Computed values

crystal, space group, theory, remark, result
Ag2ZnSiS2Te2, Fmm2, rVV10, doubtful: it includes the strain energy of another functional's geometry, ΔEf -0.27 eV/atom
Ti8MgCd3, C2/m, PET-MAD-S 1.6 (machine-learned potential), -, Hill shear modulus 40.02 GPa; Young's modulus E in the Hill approximation 104.8 GPa; maximum phonon frequency at Γ (simulation cell) 289.0 1/cm; Ti2Mg–Ti2Cd mixing energy (I4/mmm endmembers as reference) -14.98 meV per atom; Poisson's ratio (Voigt–Reuss–Hill average) 0.309; longitudinal sound velocity vl (polycrystalline) 5.065 km/s